First-principles data

r2SCAN+rVV10 gives a wurtzite-structured Zn₀.₆₇Mg₀.₃₃O(0001) thin film with rhenium (0001) top and bottom electrodes shorted together (film thickness 8 cation layers, ordered zigzag chains of the minor cation, hcp Re constrained to the film's in-plane lattice, one domain) (remark: not checked against measurements) an electrode ε2 (lower principal value, matched to film, tensile +) of 1.7 % and a maximum principal strain of the electrode matched to the film (tensile positive) of 1.8 %.